According to r²SCAN, Mn at the Ir(111)/N-terminated wurtzite AlN(000-1) coincidence interface (most stable site, one solute atom per 0.77 nm², matched at 4:3 surface cells, rotated by 30°, AlN strained by 1% and 1%) (remark: an idealized interface, with no sites tried inside the AlN) has a r_min(Mn–N) measured from the solute of 1.96 Å, a r_min(Mn–Ir) measured from the solute of 2.56 Å, a Bader charge of solute Mn of 1.12 e, a Hirshfeld magnetic moment on the Mn solute atom of 3.76 Bohr magnetons and a volume of the Voronoi polyhedron around the Mn solute of 16.5 Å³.